Calculated properties

Q: What does r2SCAN with the gap of HSE06, with independent particles give for rhombohedral HfSnO3 (space group R-3)?
A: The k_film(193 nm) is 0.92 and the film RI at 193 nm is 2.20.

Task: estimate the r2SCAN+D4 result for HfNbBi2 (space group Pmma) (no spin).
Answer: V/N 26.1 A^3/atom

Q: What does DFT-r2SCAN give for tetragonal ZnBe4Se5 (space group I-4)?
A: The rigidity modulus is 50 GPa and the Young's modulus of elasticity is 123 GPa.

Task: estimate the DFT-r2SCAN result for rhombohedral Be2(BO3)F (space group R32).
Answer: rigidity modulus 56 GPa and Young's modulus of elasticity 147 GPa

Task: estimate the strained cells' levels (r2SCAN, without spin-orbit coupling) result for rhombohedral AgCu3O2 (space group R-3m) (temperature: 900, bands: hse06, carriers: holes, doping: 19).
Answer: DP constant for holes 3.1 eV

Q: What does DFT-r2SCAN give for orthorhombic ReOs6Ir (space group Pmm2)?
A: The TD-DFT reflectivity R at λ = 58.4 nm is 43.0 %, the TD-DFT reflectivity R at λ = 30.4 nm is 1.51 %, the TDDFT absorption depth at 58.4 nm is 3.4 nm and the TDDFT absorption depth at 30.4 nm is 21.3 nm.

Task: estimate the r2SCAN+rVV10 result for rhombohedral CaYPS (11-20) (space group R3m).
Answer: γ_surf 1.39 J/m^2

Q: What does strained cells' levels (r2SCAN, without spin-orbit coupling) give for triclinic In2GaAlSiTe4 (space group P1) (temperature: 600, bands: hse06, carriers: electrons, doping: 19)?
A: The electron DP constant is 2.3 eV.

Q: What does DFT-r2SCAN give for orthorhombic BeSiO3 (100) (space group Aem2)?
A: The γ_surf is 1.31 J/m^2.

Task: estimate the Boltzmann equation in the hybrid HSE06 result for orthorhombic iron(II) disulfide.
Answer: fractional contribution of the wave-like channel to κ_ph at room temperature (BTE, HSE06 force constants) 0.10 %, anisotropy factor κ_lat(max)/κ_lat(min) at room temperature from the BTE with the HSE06 hybrid functional 1.36, HSE06 Boltzmann-transport lattice thermal conductivity κ_l along the poorest-conducting direction at room temperature 67.59 W/m-K, mean relative phonon linewidth at room temperature (HSE06) 0.1 % and average lattice thermal conductivity at room temperature (HSE06) 77.35 W/m-K
Experimentally, FeS2 (pyrite, Pa-3) has a thermal conductivity of 37.9 W/(m K) (273 K).

Q: What does AMSET without the carriers' screening of phonons (r2SCAN's bands fitted to HSE06's, with spin-orbit coupling) give for tetragonal HgAsP (space group P4_12_12) (temperature: 600, bands: hse06, carriers: holes, doping: 19)?
A: The thermoelectric power from AMSET for 10¹⁹ holes/cm³ at 600 K is 382 μV/K, the peak thermoelectric power factor (PF) for holes calculated with AMSET at 600 K is 20.6 μW/(cm K²), the p-type PF_max (AMSET, best axis, 600 K) is 30.0 μW/(cm K²), the AMSET p-type PF_best/PF_worst at 600 K and the optimal doping for the best axis is 1.9 and the dimensionless figure of merit at 600 K, optimized over hole concentration, for an assumed phonon thermal conductivity is 0.91.

Q: What does phonons alone in r2SCAN, at 300 K give for trigonal MgZr2H6 (space group P-3m1) (spin-orbit: if heavy)?
A: The r2SCAN electron-phonon resistivity at room temperature, SOC-corrected where applicable is 25.16 micro-ohm cm and the electron λ_mfp (300 K, r2SCAN, any SOC correction applied) is 13.2 nm.

Task: estimate the DFT-r2SCAN result for monoclinic LuBi3O6 (space group P2/c).
Answer: V/N 16.9 A^3/atom

Task: estimate the DFT-PBEsol result for cubic Sc3NbN4 (space group Pm-3m).
Answer: mass per unit volume 5.46 g/cm³, energy above the convex hull of competing phases 37 meV/atom and DOS at E_F 0.21 per eV per atom

Task: estimate the AMSET (on r2SCAN's bands) result for rhombohedral HfTaN3 (space group R-3) (wavelength: 355, thickness: 2000, diameter: 80, bias: 5, gap: HSE06, bands: semilocal, permittivity: 11.3) (remark: with an input set by hand).
Answer: photodiode electron mobility μ_n 118.2 cm²/(V s) and hole mobility in the photodiode 48.7 cm²/(V s)

Q: What does DFT-r2SCAN give for cubic MnFeSi2 (331) (space group Fm-3m)?
A: The γ_surf is 1.41 J/m^2.